[r2SCAN] low-density a-InGaZnO4 (ρ = 5.53 g/cm³), O atom (bonded to 3 In and 1 Zn; 2.88 Å from the defect) at an O vacancy holding one H (charge -1; as H on metal; the missing O was bonded to 3 In and 1 Ga; nearest metals Ga at 2.0 Å, In at 2.2 Å, In at 2.3 Å, In at 2.7 Å and In at 3.0 Å) (remark: such values missed their lab check; a learned potential made the glass; metals trap two of the electrons, and in HSE06 such forms are almost never as stable as charge +1): C_Q(¹⁷O) = 1.46 MHz, asymmetry parameter of the nuclear quadrupole interaction = 0.67